First-principles data

[HSEsol] RaSrI4 in P21: calculated smallest direct band-gap energy Eg,dir = 4.68 eV, density ρ = 5.05 g cm⁻³